Calculated properties

RPBE predicts that a substitutional Zn impurity at the Cu site in theta-CuAl2 in I4/mcm, no. 140 (remark: not checked against measurements) has a trace of the relaxation volume tensor of 4.6 Å3, a formation energy sensitivity to equibiaxial tensile strain in the (001) plane, ∂E_form/∂ε of -34 meV/% and a formation energy change per unit tensile strain under [100] uniaxial stress of -11 meV/%. PBEsol predicts that randomly distributed N interstitials in cubic Mo in Im-3m, no. 229 (3.0 per 100 lattice sites) has an electronic density of states at the Fermi energy, N(E_F) of 0.64 states/(eV atom). ωB97M-V/SMD//B3LYP-D4 with no outer waters gives [Ga(NH3)(H2O)5]³⁺(aq) (octahedral, singlet) a HOMO level of -13.101 eV, an orbital energy of the possibly diffuse LUMO of 0.067 eV, a solvation free energy (continuum model) of -1970.2 kJ/mol and a dipole moment about the center of mass of 4.71 D. scalar-relativistic LDA gives the isolated neutral Li–Be diatomic system (lowest electronic state found, relative to the separate atoms) (remark: not checked against measurements) a V(r = 1.2 Å) of 5.276 eV, a V(r = 1.3 Å) of 3.931 eV, a V(r = 1.4 Å) of 2.835 eV, a V(r = 1.5 Å) of 1.966 eV, a V(r = 1.6 Å) of 1.297 eV and a V(r = 1.8 Å) of 0.438 eV. optB88-vdW//rev-vdW-DF2 gives the elementary step Al(C2H5)2Cl* + * → Al(C2H5)2* + Cl* on Al3Ta(110) with Al termination (remark: this method puts whole depositions too far uphill) a surface reaction energy ΔE, each adsorbate in its own cell of 0.46 eV. r2SCAN gives an O atom (bonded to 3 In and 1 Zn; 3.65 Å from the defect) at an O vacancy (charge +2; the missing O was bonded to 4 In; nearest metals In at 2.1 Å, In at 2.3 Å, In at 2.6 Å, In at 2.7 Å and Zn at 3.0 Å) in amorphous ternary oxide containing indium and zinc in a mole ratio of 1 to 1 (remark: such values missed their lab check; a learned potential made the glass; includes a lasting rearrangement of the glass; the sign means little, as η is near 1) an oxygen-17 quadrupolar coupling C_Q of -2.29 MHz and a η_Q of 0.99. HSE06-D3(BJ)//r2SCAN+rVV10 predicts that the reaction Fe* + 2 Cl* + H2(g) → Fe vacancy + FeHCl(g) + HCl(g) at a top Fe atom (originally bonded to 5 Cl) on FeCl2 (10-14) (1.50 nm² cell) (remark: r2SCAN+rVV10 missed its lab check on which materials etch; includes a rearrangement of the surface; the vacancy's form may be peculiar to r2SCAN+rVV10) has an energy change of the overall reaction per etched atom of 5.15 eV. r2SCAN+rVV10 gives SiMe3(OH) adsorbed on fluorinated monoclinic HfO2(-111), with 18.3 F per nm² (coverage 0.76 per nm², intact) (remark: not checked against measurements; the surface is metastable, as it has a lower form; a bond of the surface opens) an adsorption energy, defined as E(adsorbate/surface) − E(surface) − E(free adsorbate) of -1.52 eV.